Q: What does r2SCAN give for an O atom (neighbours Ga at 1.87 Å (which has 4 O), Zn at 1.98 Å (4 O), In at 2.12 Å (4 O), Zn at 2.20 Å (5 O); 3.85 Å from the defect) at an O vacancy holding one H (charge 0; as H on metal; the missing O was bonded to 2 In and 2 Zn; nearest metals In at 2.0 Å, Zn at 2.1 Å, In at 2.2 Å, Zn at 2.2 Å and Zn at 3.5 Å) in amorphous phase of In-Ga-Zn-O with 1:1:2 cation stoichiometry (remark: not checked against measurements; a learned potential made the glass; this form is never the stable one in HSE06)?
A: The isotropic ¹⁷O hyperfine coupling is -58.5 MHz, the principal ¹⁷O hyperfine value (smallest in size) is -48.2 MHz, the principal ¹⁷O hyperfine value (middle in size) is -48.5 MHz and the principal ¹⁷O hyperfine value (largest in size) is -79.0 MHz.

Task: estimate the r2SCAN result for an O atom (neighbours Zn at 1.85 Å (which has 3 O), In at 2.10 Å (4 O), Ga at 2.14 Å (5 O), In at 2.19 Å (6 O); 2.54 Å from the defect) at an O vacancy with one H 2.8 Å away (charge 0; as H on metal; the missing O was bonded to 1 Ga and 3 Zn; the metals nearest to the vacant site are Zn at 1.9 Å, In at 2.2 Å, Zn at 2.6 Å, Zn at 2.7 Å and Zn at 3.1 Å) in InGaZnO<sub>4</sub> (amorphous, quench rate = 3 K/ps) (remark: not checked against measurements; a learned potential made the glass; it may ionize in a larger cell; this form is never the stable one in HSE06).
Answer: isotropic ¹⁷O hyperfine coupling -48.4 MHz, principal ¹⁷O hyperfine value (smallest in size) -40.1 MHz, principal ¹⁷O hyperfine value (middle in size) -40.5 MHz and principal ¹⁷O hyperfine value (largest in size) -64.6 MHz

Task: estimate the LAK on r2SCAN geometries result for an O atom (neighbours In at 2.14 Å (which has 5 O), In at 2.15 Å (3 O), Zn at 2.19 Å (5 O), In at 2.34 Å (6 O); 3.02 Å from the defect) at an O vacancy holding one H (charge 0; as H on metal; the missing O was bonded to 4 In; nearest metals In at 1.8 Å, In at 2.4 Å, In at 2.7 Å, In at 2.7 Å and Zn at 3.4 Å) in amorphous oxide of In and Zn in the atomic ratio 5:1 (remark: not checked against measurements; a learned potential made the glass; it may ionize in a larger cell; this form is never the stable one in HSE06).
Answer: isotropic ¹⁷O hyperfine coupling -35.9 MHz, principal ¹⁷O hyperfine value (smallest in size) -27.5 MHz, principal ¹⁷O hyperfine value (middle in size) -27.8 MHz and principal ¹⁷O hyperfine value (largest in size) -52.5 MHz

Task: estimate the LAK on r2SCAN geometries result for an O atom (neighbours Ga at 1.77 Å (which has 3 O), Ga at 1.93 Å (5 O), Ga at 2.08 Å (5 O); 2.64 Å from the defect) at an O vacancy (charge +1; the missing O was bonded to 2 Ga and 1 Zn; nearest metals Ga at 1.7 Å, Ga at 1.7 Å, Zn at 2.1 Å, Zn at 3.6 Å and Zn at 3.8 Å) in amorphous oxide of Ga and Zn in the atomic ratio 2:1 (remark: not checked against measurements; a learned potential made the glass; this form is never the stable one in HSE06).
Answer: isotropic ¹⁷O hyperfine coupling -23.0 MHz, principal ¹⁷O hyperfine value (smallest in size) -9.5 MHz, principal ¹⁷O hyperfine value (middle in size) -10.1 MHz and principal ¹⁷O hyperfine value (largest in size) -49.5 MHz

Q: What does r2SCAN give for an O atom (neighbours Ga at 1.86 Å (which has 4 O), Ga at 1.89 Å (5 O), In at 2.08 Å (4 O); 3.21 Å from the defect) at an O vacancy holding one H (charge 0; as H on metal; the missing O was bonded to 1 In and 2 Ga; nearest metals Ga at 1.7 Å, Ga at 2.1 Å, In at 3.0 Å, Ga at 3.2 Å and Ga at 3.3 Å) in amorphous phase of In-Ga-Zn-O with 1:4:1 cation stoichiometry (remark: not checked against measurements; a learned potential made the glass; it may ionize in a larger cell; this form is never the stable one in HSE06)?
A: The isotropic ¹⁷O hyperfine coupling is -52.3 MHz, the principal ¹⁷O hyperfine value (smallest in size) is -42.9 MHz, the principal ¹⁷O hyperfine value (middle in size) is -43.2 MHz and the principal ¹⁷O hyperfine value (largest in size) is -70.8 MHz.

Task: estimate the HSE06 on r2SCAN geometries result for an O atom (neighbours Ga at 1.89 Å (which has 3 O), Zn at 1.96 Å (4 O), Zn at 2.10 Å (4 O), In at 2.20 Å (5 O); H at 2.17 Å; 1.71 Å from the defect) at an O vacancy holding one H (charge 0; as H on metal; the missing O was bonded to 1 In, 2 Ga and 1 Zn; nearest metals Zn at 1.7 Å, Ga at 1.9 Å, Ga at 2.3 Å, In at 2.7 Å and Ga at 3.2 Å) in amorphous phase of In-Ga-Zn-O with 1:3:6 cation stoichiometry (remark: not checked against measurements; a learned potential made the glass; it may ionize in a larger cell; this form is never the stable one in HSE06).
Answer: isotropic ¹⁷O hyperfine coupling -85.0 MHz, principal ¹⁷O hyperfine value (smallest in size) -71.0 MHz, principal ¹⁷O hyperfine value (middle in size) -72.0 MHz and principal ¹⁷O hyperfine value (largest in size) -111 MHz

Q: What does r2SCAN give for an O atom (neighbours Ga at 1.82 Å (which has 3 O), Ga at 1.89 Å (4 O), Zn at 2.00 Å (3 O); 2.74 Å from the defect) with the most spin in its sphere at an O vacancy with one H 4.2 Å away (charge 0; as H on metal; the missing O was bonded to 2 In and 1 Ga; the metals nearest to the vacant site are Ga at 1.9 Å, Zn at 1.9 Å, Zn at 2.3 Å, In at 3.1 Å and Ga at 3.8 Å) in amorphous phase of In-Ga-Zn-O with 1:3:2 cation stoichiometry (remark: not checked against measurements; a learned potential made the glass; this form is never the stable one in HSE06)?
A: The isotropic ¹⁷O hyperfine coupling is -69.0 MHz, the principal ¹⁷O hyperfine value (smallest in size) is -48.0 MHz, the principal ¹⁷O hyperfine value (middle in size) is -49.0 MHz and the principal ¹⁷O hyperfine value (largest in size) is -111 MHz.

Task: estimate the r2SCAN result for an O atom (neighbours Zn at 1.95 Å (which has 2 O), Zn at 2.06 Å (4 O), In at 2.23 Å (6 O), In at 2.28 Å (6 O); 3.77 Å from the defect) at an O vacancy holding one H (charge 0; as H on metal; the missing O was bonded to 1 In and 2 Zn; nearest metals Zn at 1.9 Å, In at 2.2 Å, Zn at 2.2 Å, In at 2.8 Å and Zn at 3.1 Å) in amorphous In-Ga-Zn oxide (In:Ga:Zn = 2:1:3) (remark: not checked against measurements; a learned potential made the glass; it may ionize in a larger cell; this form is never the stable one in HSE06).
Answer: isotropic ¹⁷O hyperfine coupling -66.6 MHz, principal ¹⁷O hyperfine value (smallest in size) -57.2 MHz, principal ¹⁷O hyperfine value (middle in size) -57.4 MHz and principal ¹⁷O hyperfine value (largest in size) -85.3 MHz

Task: estimate the LAK on r2SCAN geometries result for an O atom (neighbours In at 2.08 Å (which has 4 O), In at 2.11 Å (6 O), Zn at 2.11 Å (4 O), In at 2.25 Å (6 O); 2.93 Å from the defect) at an O vacancy with one H 4.0 Å away (charge 0; as H on metal; the missing O was bonded to 3 In and 1 Ga; the metals nearest to the vacant site are In at 1.8 Å, In at 1.9 Å, In at 2.5 Å, In at 3.3 Å and In at 3.4 Å) in amorphous In-Ga-Zn oxide (In:Ga:Zn = 4:1:1) (remark: not checked against measurements; a learned potential made the glass; it may ionize in a larger cell; this form is never the stable one in HSE06).
Answer: isotropic ¹⁷O hyperfine coupling -70.0 MHz, principal ¹⁷O hyperfine value (smallest in size) -54.0 MHz, principal ¹⁷O hyperfine value (middle in size) -55.0 MHz and principal ¹⁷O hyperfine value (largest in size) -100 MHz